{"compound": "Pb2MgS2Se", "space_group": "I4/mmm", "system": "antimony replacing selenium, 1 in 5", "method": "PBEsol", "remark": "doubtful", "net spin moment of the cell [μB]": 0.493, "largest spin moment on one atom [μB]": 0.073}
{"compound": "Ga3InTe3Se", "space_group": "P3m1", "system": "mercury replacing gallium (site 1 of 3), 1 in 12", "method": "rev-vdW-DF2", "remark": "doubtful: the moment doesn't fit the electron count, so bands are partly filled on this k-mesh", "net spin moment of the cell [μB]": 0.519, "largest spin moment on one atom [μB]": 0.023}
{"compound": "HfSiO4", "space_group": "I41/amd", "system": "carbon replacing oxygen, 1 in 24", "method": "r2SCAN", "net spin moment of the cell [μB]": 2, "largest spin moment on one atom [μB]": 0.781}
{"compound": "ScCsS2", "space_group": "R-3m", "system": "titanium replacing scandium, 1 in 7", "method": "PBEsol", "net spin moment of the cell [μB]": 0.944, "largest spin moment on one atom [μB]": 0.562}
{"compound": "RbCN5O2", "space_group": "P1", "system": "Si substituting for N (site 4 of 5), 1 in 20", "method": "r2SCAN", "net spin moment of the cell [μB]": 1, "largest spin moment on one atom [μB]": 0.549}
{"compound": "GeAs2Te4", "space_group": "R-3m", "system": "tungsten replacing germanium, 1 in 4", "method": "LDA", "remark": "doubtful: the moment doesn't fit the electron count, so bands are partly filled on this k-mesh", "net spin moment of the cell [μB]": 2.594, "largest spin moment on one atom [μB]": 1.716}
{"compound": "cotunnite HfO2", "space_group": "Pnma", "system": "Gd substituting for Hf, 12.5% Gd", "method": "TM", "remark": "doubtful", "net spin moment of the cell [μB]": 6.361, "largest spin moment on one atom [μB]": 6.714}
{"compound": "InTeI", "space_group": "C2/m", "system": "neutral tellurium antisite on the iodine site, 36-atom cell", "method": "rev-vdW-DF2", "net spin moment of the cell [μB]": 1.006, "largest spin moment on one atom [μB]": 0.389}
{"compound": "Hf3Ge2", "space_group": "P4/mbm", "system": "manganese replacing germanium, 1 in 12", "method": "PBEsol", "remark": "doubtful", "net spin moment of the cell [μB]": 0.998}
{"compound": "Cs2Li2ThSe4", "space_group": "C2/m", "system": "neutral Se vacancy (4-fold site), 27-atom cell", "method": "r2SCAN", "net spin moment of the cell [μB]": 0.000, "largest spin moment on one atom [μB]": 0.010}
{"compound": "cubic perovskite SrFeO3", "space_group": "Pm-3m", "system": "K substituting for Sr, 1 in 8", "method": "MVS", "remark": "doubtful", "net spin moment of the cell [μB]": 31.21}
{"compound": "PdGeS2Se", "space_group": "C2/m", "system": "phosphorus replacing sulfur (2-fold site), 1 in 12", "method": "rVV10", "net spin moment of the cell [μB]": 1, "largest spin moment on one atom [μB]": 0.416}
{"compound": "MoTl2O4", "space_group": "C2", "system": "vanadium replacing molybdenum, 1 in 4", "method": "WC", "net spin moment of the cell [μB]": 1, "largest spin moment on one atom [μB]": 0.323}
{"compound": "CuKCs4O2Se", "space_group": "P4/mmm", "system": "iodine replacing selenium, 1 in 4", "method": "mBEEF", "remark": "doubtful: the moment doesn't fit the electron count, so bands are partly filled on this k-mesh", "net spin moment of the cell [μB]": 0.840, "largest spin moment on one atom [μB]": 0.008}
{"compound": "K2TaNbO6", "space_group": "I4mm", "system": "Hf substituting for Nb, 1 in 4", "method": "MS1", "remark": "doubtful: the moment doesn't fit the electron count, so bands are partly filled on this k-mesh", "net spin moment of the cell [μB]": 0.771, "largest spin moment on one atom [μB]": 0.049}
{"compound": "Ba3NaSbO6", "space_group": "R-3c", "system": "neutral antimony vacancy, 44-atom cell", "method": "TPSS", "net spin moment of the cell [μB]": 5, "largest spin moment on one atom [μB]": 0.601}
{"compound": "Cd6S4SeTe", "space_group": "P3m1", "system": "neutral cadmium vacancy (site 4 of 6), 36-atom cell", "method": "r2SCAN", "remark": "doubtful", "net spin moment of the cell [μB]": 0.241, "largest spin moment on one atom [μB]": 0.142}
{"compound": "FeMg2BaH8", "space_group": "P-3m1", "system": "copper replacing magnesium, 1 in 6", "method": "rMS-RPBEl", "net spin moment of the cell [μB]": 1, "largest spin moment on one atom [μB]": 0.296}
{"compound": "Cr2Ti3Hf2N7", "space_group": "R3m", "system": "C substituting for N (site 2 of 7), 4.76% C", "method": "HSE06", "net spin moment of the cell [μB]": 14.13, "largest spin moment on one atom [μB]": 2.427}
{"compound": "β-Y2Si2O7", "space_group": "C2/m", "system": "chromium replacing silicon, 10% Cr", "method": "PBEsol", "net spin moment of the cell [μB]": 2, "largest spin moment on one atom [μB]": 1.517}
{"compound": "BiGdO4", "space_group": "C2/c", "system": "antimony replacing bismuth, 1 in 4", "method": "r2SCAN", "net spin moment of the cell [μB]": 28, "largest spin moment on one atom [μB]": 6.927}
{"compound": "V2Ca3O8", "space_group": "C2/m", "system": "tin replacing vanadium, 1 in 8", "method": "PBEsol+U", "net spin moment of the cell [μB]": 1.002, "largest spin moment on one atom [μB]": 0.572}
{"compound": "NaTePO5", "space_group": "P-1", "system": "nitrogen replacing oxygen (site 5 of 5), 1 in 20", "method": "r2SCAN", "net spin moment of the cell [μB]": 1, "largest spin moment on one atom [μB]": 0.502}
{"compound": "Zn2SrK2S4", "space_group": "C2/m", "system": "neutral potassium vacancy, 27-atom cell", "method": "PBEsol", "remark": "doubtful", "net spin moment of the cell [μB]": 0.329, "largest spin moment on one atom [μB]": 0.037}
{"compound": "V2Sn2S5Se3", "space_group": "Pm", "system": "Cl substituting for Se (site 2 of 3), 1 in 6", "method": "rVV10", "net spin moment of the cell [μB]": 4.022, "largest spin moment on one atom [μB]": 1.195}
{"compound": "cubic ZrBaO3", "system": "phosphorus replacing oxygen, 8.33% P", "method": "PBEsol", "net spin moment of the cell [μB]": 1, "largest spin moment on one atom [μB]": 0.436}
{"compound": "NbCrBa2O6", "space_group": "Fm-3m", "system": "cobalt replacing chromium, 1 in 4", "method": "r2SCAN", "remark": "not the ground state; doubtful: the moment doesn't fit the electron count, so bands are partly filled on this k-mesh", "net spin moment of the cell [μB]": 12.72, "largest spin moment on one atom [μB]": 3.017}
{"compound": "Ca2SnO4", "space_group": "Pbam", "system": "Sc substituting for Sn, 1 in 4", "method": "PBEsol", "net spin moment of the cell [μB]": 1, "largest spin moment on one atom [μB]": 0.215}
{"compound": "FeSeS", "space_group": "P21/c", "system": "Sb substituting for S, 1 in 8", "method": "PBEsol", "remark": "doubtful", "net spin moment of the cell [μB]": 0.157, "largest spin moment on one atom [μB]": 0.060}
{"compound": "Ga2TeS", "system": "zinc replacing gallium (next to 1 Ga, 1 S and 2 Te) in a sheet, 1 in 16", "method": "r2SCAN", "net spin moment of the cell [μB]": 1, "largest spin moment on one atom [μB]": 0.105}
{"compound": "GaHg2CuSe4", "space_group": "I-42m", "system": "neutral copper antisite on the gallium site, 32-atom cell", "method": "r2SCAN", "remark": "doubtful: the moment doesn't fit the electron count, so bands are partly filled on this k-mesh", "net spin moment of the cell [μB]": 0.592, "largest spin moment on one atom [μB]": 0.066}
{"compound": "Sn2Sr6O", "space_group": "P21/c", "system": "neutral strontium vacancy (site 2 of 3), 36-atom cell", "method": "HSEsol", "remark": "doubtful", "net spin moment of the cell [μB]": 2}